First-principles data

We ran r²SCAN on Hf$_{5}$Ru$_{4}$Au (space group No. 123) and found that its Bader volume averaged over Hf sites is 13.2 Å3, its Bader volume averaged over Ru sites is 21.1 Å3 and its Bader volume averaged over Au sites is 23.8 Å3.
When Li$_{6}$AuSn (space group No. 166) is calculated with r²SCAN, the Bader volume averaged over Li sites is 3.9 Å3, the Bader volume averaged over Au sites is 51.6 Å3 and the Bader volume averaged over Sn sites is 58.2 Å3.
We ran r²SCAN on La$_{2}$PtSn$_{3}$ (space group No. 25) and found that its Bader volume averaged over La sites is 24.3 Å3, its Bader volume averaged over Pt sites is 29.3 Å3 and its Bader volume averaged over Sn sites is 29.9 Å3.
When AlAsS$_{3}$ (space group No. 12) is calculated with r2SCAN+rVV10, the Bader volume averaged over Al sites is 4.6 Å3, the Bader volume averaged over As sites is 22.4 Å3 and the Bader volume averaged over S sites is 27.2 Å3.
We ran r²SCAN on URhSn (space group No. 189) and found that its Bader volume averaged over U sites is 21.4 Å3, its Bader volume averaged over Rh sites is 21.4 Å3 and its Bader volume averaged over Sn sites is 21.4 Å3.
When Sc$_{2}$W$_{4}$Si$_{5}$ (space group No. 72) is calculated with r²SCAN, the Bader volume averaged over Sc sites is 10.3 Å3, the Bader volume averaged over W sites is 16.9 Å3 and the Bader volume averaged over Si sites is 15.8 Å3.
We ran r²SCAN on La2Ir5Cu5 (space group Pmmm) and found that its Bader volume averaged over La sites is 19.6 Å3, its Bader volume averaged over Ir sites is 19.6 Å3 and its Bader volume averaged over Cu sites is 12.0 Å3.
We ran r²SCAN on Zr$_{8}$N$_{7}$ (space group No. 12) and found that its Bader volume averaged over Zr sites is 13.1 Å3 and its Bader volume averaged over N sites is 12.6 Å3.
When Ca$_{2}$SnO$_{4}$ (space group No. 64) is calculated with r²SCAN, the Bader volume averaged over Ca sites is 12.4 Å3, the Bader volume averaged over Sn sites is 9.5 Å3 and the Bader volume averaged over O sites is 15.1 Å3.
When Cr(NH$_{3}$)$_{4}$(OH)Cl$_{2}$·2H$_{2}$O (space group No. 2) is calculated with r2SCAN+U+rVV10, the Bader volume averaged over N sites is 14.6 Å3, the Bader volume averaged over H sites is 2.9 Å3, the Bader volume averaged over Cr sites is 8.1 Å3, the Bader volume averaged over O sites is 17.8 Å3 and the Bader volume averaged over Cl sites is 31.6 Å3.
When ZrZn$_{2}$Si (space group No. 123) is calculated with r²SCAN, the Bader volume averaged over Zr sites is 14.1 Å3, the Bader volume averaged over Zn sites is 14.8 Å3 and the Bader volume averaged over Si sites is 19.3 Å3.
We ran r2SCAN+rVV10 on C$_{11}$H$_{15}$BO$_{3}$ (space group No. 2) and found that its Bader volume averaged over C sites is 9.9 Å3, its Bader volume averaged over H sites is 6.1 Å3, its Bader volume averaged over B sites is 2.1 Å3 and its Bader volume averaged over O sites is 17.5 Å3.
When PbZn2Br6 (space group C2/c) is calculated with r2SCAN+rVV10, the Bader volume averaged over Pb sites is 25.6 Å3, the Bader volume averaged over Zn sites is 13.9 Å3 and the Bader volume averaged over Br sites is 37.8 Å3.
We ran r²SCAN on K$_{4}$CrO$_{4}$(NO$_{3}$)$_{2}$ (space group No. 14) and found that its Bader volume averaged over K sites is 19.3 Å3, its Bader volume averaged over Cr sites is 7.2 Å3, its Bader volume averaged over N sites is 5.7 Å3 and its Bader volume averaged over O sites is 16.5 Å3.
We ran r²SCAN on Hf4GeSi (space group I422) and found that its Bader volume averaged over Hf sites is 17.8 Å3, its Bader volume averaged over Ge sites is 21.0 Å3 and its Bader volume averaged over Si sites is 20.8 Å3.
When Hf2Au8Al (space group Immm) is calculated with r²SCAN, the Bader volume averaged over Hf sites is 12.7 Å3, the Bader volume averaged over Au sites is 20.8 Å3 and the Bader volume averaged over Al sites is 6.7 Å3.
When ZrInSn$_{2}$ (space group No. 123) is calculated with r²SCAN, the Bader volume averaged over Zr sites is 17.4 Å3, the Bader volume averaged over In sites is 23.0 Å3 and the Bader volume averaged over Sn sites is 27.2 Å3.
When HfCo$_{6}$Si$_{4}$ (space group No. 187) is calculated with r²SCAN, the Bader volume averaged over Hf sites is 13.0 Å3, the Bader volume averaged over Co sites is 11.8 Å3 and the Bader volume averaged over Si sites is 11.1 Å3.
We ran r²SCAN on TiWCr2 (space group Fm-3m) and found that its Bader volume averaged over Ti sites is 9.7 Å3, its Bader volume averaged over W sites is 20.1 Å3 and its Bader volume averaged over Cr sites is 12.9 Å3.
When Cu$_{3}$Ag$_{4}$ (space group No. 139) is calculated with r²SCAN, the Bader volume averaged over Cu sites is 11.9 Å3 and the Bader volume averaged over Ag sites is 16.9 Å3.
We ran r2SCAN+rVV10 on La$_{4}$CBi$_{2}$ (space group No. 11) and found that its Bader volume averaged over La sites is 28.0 Å3, its Bader volume averaged over C sites is 19.4 Å3 and its Bader volume averaged over Bi sites is 48.1 Å3.
We ran r2SCAN+rVV10 on Sr3SbSe4 (space group I4/mmm) and found that its Bader volume averaged over Sr sites is 19.3 Å3, its Bader volume averaged over Sb sites is 28.5 Å3 and its Bader volume averaged over Se sites is 37.4 Å3.
We ran r2SCAN+rVV10 on AlPS4 (space group P222) and found that its Bader volume averaged over Al sites is 5.2 Å3, its Bader volume averaged over P sites is 10.6 Å3 and its Bader volume averaged over S sites is 33.9 Å3.
We ran r2SCAN+rVV10 on Am$_{3}$Bi (space group No. 194) and found that its Bader volume averaged over Am sites is 27.6 Å3 and its Bader volume averaged over Bi sites is 37.9 Å3.